Ca₄Sn₂Te₇Se in No. 6 / r2SCAN meta-GGA / average distance from the Te site to its first coordination shell: 3.166 angstrom
YAuTe₂ in No. 166 / r2SCAN meta-GGA (remark: doubtful: two programs disagree under PBEsol) / average distance from the Te site to its first coordination shell: 2.562 angstrom
La₄N₂Te₃ in No. 15 / HSE06 hybrid DFT / average distance from the Te site to its first coordination shell: 3.632 angstrom
Ba₄SiGeTe₄Se₄ in No. 6 / r2SCAN meta-GGA / average distance from the Te site to its first coordination shell: 2.532 angstrom
RbSnTe₂F in No. 11 / r2SCAN meta-GGA / average distance from the Te site to its first coordination shell: 3.046 angstrom
CuCNTe in No. 186 / GGA-PBEsol (remark: doubtful) / average distance from the Te site to its first coordination shell: 2.062 angstrom
BaSrBi₂O₂Te₃ in No. 8 / HSE06 hybrid DFT / average distance from the Te site to its first coordination shell: 3.368 angstrom
Ba₂Ca₂SiGeTe₈ in No. 6 / HSE06 hybrid DFT / average distance from the Te site to its first coordination shell: 2.529 angstrom
Na2TiCrTe4 in P2/m / r2SCAN meta-GGA / average distance from the Te site to its first coordination shell: 2.947 angstrom